DFT results

Formula	Method	Remark	Result
SnS on ZrNBr	r²SCAN+rVV10 with HSE06 band edges	this method failed a lab check: barrier for holes	hole barrier from ZrNBr into SnS -1.939 eV
vertical WSe<sub>2</sub>/Cu<sub>2</sub>WS<sub>4</sub> heterostructure of monolayers	r²SCAN+rVV10 with HSE06 band edges	this method failed a lab check: barrier for holes	hole barrier from Cu<sub>2</sub>WS<sub>4</sub> into WSe<sub>2</sub> -1.079 eV